Simulation summary

With DFT-PBEsol, we obtain for SrCu2Ga (R-3m) a magnetic moment of 0.0 Bohr magnetons per atom.
Calculations on O4 Ti1 W1 (P21/m, monoclinic) with DFT-r2SCAN yield a magnetic moment of 0.0 Bohr magnetons per atom.
Calculations on ordered Cs0.5Li0.5BeI1.5Br1.5 (P1, triclinic) with r2SCAN+rVV10 yield a magnetic moment of 0.0 Bohr magnetons per atom.
Calculations on Be2 N3 V1 (Cmc21, orthorhombic) with HSEsol yield a magnetic moment of 0.0 Bohr magnetons per atom.
Calculations on HgZn7Se4S4 (P-42m) with DFT-r2SCAN yield a magnetic moment of 0.0 Bohr magnetons per atom.
With DFT-r2SCAN, we obtain for Ni2 Sc1 Ti1 (P4/mmm, tetragonal) a magnetic moment of 0.0 Bohr magnetons per atom.
With DFT-r2SCAN, we obtain for AuInO2 (R-3m) a magnetic moment of 0.0 Bohr magnetons per atom.
With DFT-r2SCAN, we obtain for LiSi7B6 (Cmce) a magnetic moment of 0.0 Bohr magnetons per atom.
With DFT-r2SCAN, we obtain for K1 O5 Ta1 Ti1 (Pnma, orthorhombic) a magnetic moment of 0.0 Bohr magnetons per atom.
Calculations on inverse perovskite Nd3InN with DFT-r2SCAN (remark: 4f moments left out) yield a magnetic moment of 0.0 Bohr magnetons per atom.
Calculations on ordered Sr0.5Ca0.5TiO3 (R3, rhombohedral) with DFT-r2SCAN yield a magnetic moment of 0.0 Bohr magnetons per atom.
With r2SCANh, we obtain for rock-salt SrTe a magnetic moment of 0.0 Bohr magnetons per atom.